First-principles data

## yttrium-doped tetragonal HfO2 (space group P42/nmc) with Y on 12.5% of its cation sites and compensating vacancies on 3.12% of its O sites, film constrained in plane to the (001) net of the polar phase, biaxially strained by -2%, own lowest-energy orientation, alloy modeled by one Hf28Y4O62 SQS
r2SCAN+rVV10 results
remark: the tetragonal cell is distorted, and is tetragonal only on average
mean Born charge of yttrium: 3.95 e
mean Born charge of hafnium: 5.20 e
mean Born charge of oxygen: -2.60 e